First-principles data

r²SCAN predicts that Cs2K2Ta3BiO12 in Fmmm has a mean distance from Cs to its 12 nearest neighbours of 2.924 Å.
HSE gives the (100) surface of Pd5Ag4 in I4/mmm (12.6 Å film) (remark: doubtful: it includes the strain energy of another functional's geometry) a surface energy of 1.38 J/m².
r²SCAN gives a (0001)-oriented surface of Pd3Cu in P63/mmc (film thickness 4.4 Å) a surface energy of 1.49 J/m².
MACE-MPA-0 (machine-learned potential) gives LaPd4In2 in I4/mmm a formation energy of -0.69 eV per atom.
HSE predicts that the Sb_Nb defect in a sheet of NbOBr2 (1/8 substitution) has a substitution energy of 4.53 eV.
optPBE-vdW predicts that L12 TiRh3 has a density of states within about 0.4 eV of the Fermi level of 0.936 states/eV per atom.
PBEsol0 predicts that NaAgIn2Te4 in I-42m has a theoretical band gap of 1.57 eV.
HSE gives the (010) surface of SnGeTe2 in Cm (10.7 Å film) a theoretical band gap of 0.67 eV.
LDA predicts that a (010)-oriented surface of Tl3Cd2I7 in Pbam (film thickness 14.7 Å) has an ionization potential of 5.83 eV.
r2SCAN+rVV10 predicts that Mg6SeS5 in Pm has a theoretical band gap of 3.66 eV.
r²SCAN gives Ca substituting for Cu (site 1 of 2) in Cu3Nb2O8 in P-1 (1 in 6) (remark: not the ground state) a substitution energy of -5.11 eV.
r2SCAN+D3(BJ)-ATM+SOC gives Na2InGaSe4 in I-4 (remark: doubtful: it includes the strain energy of another functional's geometry) a formation energy of -1.00 eV per atom.